Simulation summary

At the r2SCAN meta-GGA level, Pb3Hf2TiO9 in Pm shows a density of 9.453 g/cm³, a mean distance to the nearest neighbour of 2.058 Å, a lattice constant a of 4.166 Å, a lattice constant b of 4.061 Å, a β of the conventional cell of 90.85 ° and a mean distance from the Hf site to its 6 nearest neighbours of 2.075 Å.